{"compound": "MgCdC12", "space_group": "P6/mmm", "system": "at 15 GPa", "method": "GGA-PBEsol", "density of states within about 0.4 eV of the Fermi level [states/eV per atom]": 0.166}
{"compound": "monoclinic Hf2Zr3Ti3N8", "space_group": "P2/m, no. 10", "system": "ε_biax = -3% in the (001) plane", "method": "vdW-DF-cx", "density of states within about 0.4 eV of the Fermi level [states/eV per atom]": 0.329, "energy relative to the unstrained cell [meV/atom]": 45.13, "mean in-plane stress, positive in tension [GPa]": -24.02}
{"compound": "Pd2PSb2Br", "space_group": "P21", "method": "GGA-PBEsol", "density of states within about 0.4 eV of the Fermi level [states/eV per atom]": 0.337}
{"compound": "monoclinic Ta2Nb3TiC6", "space_group": "Pm, no. 6", "system": "-1.2% [010] uniaxial strain", "method": "r²SCAN", "density of states within about 0.4 eV of the Fermi level [states/eV per atom]": 0.323, "energy relative to the unstrained cell [meV/atom]": 2.817, "uniaxial stress, positive in tension [GPa]": -6.566}
{"compound": "Ti4Nb2C3N3", "space_group": "Pm", "system": "+1.6% biaxial strain in the (001) plane", "method": "MS2", "density of states within about 0.4 eV of the Fermi level [states/eV per atom]": 0.322}
{"compound": "nickel oxide", "system": "two-dimensional crystal", "method": "GGA-PBEsol", "density of states within about 0.4 eV of the Fermi level [states/eV per atom]": 0.894, "spin polarisation near the Fermi level [%]": -39.26, "largest spin moment on one atom [μB]": 0.818}
{"compound": "Sr3CrN3", "space_group": "P63/m", "system": "at 5 GPa", "method": "DFT-LDA", "density of states within about 0.4 eV of the Fermi level [states/eV per atom]": 0.339}
{"compound": "LiAgO", "space_group": "P4/mmm", "method": "r²SCAN", "density of states within about 0.4 eV of the Fermi level [states/eV per atom]": 0.082}
{"compound": "monoclinic NbVW2", "space_group": "Cm, no. 8", "method": "GGA-PBEsol", "density of states within about 0.4 eV of the Fermi level [states/eV per atom]": 0.756, "energy relative to the P2/m order with 50% unlike pairs [meV/atom]": -1.186}
{"compound": "trigonal Co3Pd4Sn4", "space_group": "P3m1, no. 156", "method": "GGA-PBEsol", "density of states within about 0.4 eV of the Fermi level [states/eV per atom]": 0.826, "spin polarisation near the Fermi level [%]": -3.44, "largest spin moment on one atom [μB]": 0.743}
{"compound": "orthorhombic Ir3CuAl12", "space_group": "Pmm2, no. 25", "system": "2.5 GPa", "method": "GGA-PBE", "density of states within about 0.4 eV of the Fermi level [states/eV per atom]": 0.258}
{"compound": "monoclinic Pt4GeSi3", "space_group": "P21/m, no. 11", "method": "TPSS", "density of states within about 0.4 eV of the Fermi level [states/eV per atom]": 0.263}
{"compound": "CuGaSeTe", "space_group": "Cm", "method": "GGA-PBEsol", "density of states within about 0.4 eV of the Fermi level [states/eV per atom]": 0.440}
{"compound": "trigonal Zn6SeTe5", "space_group": "P-3m1, no. 164", "method": "GGA-PBE", "density of states within about 0.4 eV of the Fermi level [states/eV per atom]": 0.346}
{"compound": "monoclinic Hf3CN2", "space_group": "C2/m, no. 12", "system": "(001) biaxial strain, ε∥ = -3%, ε⊥ = 0", "method": "GGA-PBEsol", "density of states within about 0.4 eV of the Fermi level [states/eV per atom]": 0.235, "energy relative to the unstrained cell [meV/atom]": 51.89, "mean in-plane stress, positive in tension [GPa]": -25.71}
{"compound": "orthorhombic MnFe2Pt3Ni6", "space_group": "Pmm2, no. 25", "system": "[001]–[100] shear strain: +3%", "method": "GGA-PBE", "density of states within about 0.4 eV of the Fermi level [states/eV per atom]": 0.846, "spin polarisation near the Fermi level [%]": -33.20, "largest spin moment on one atom [μB]": 3.434}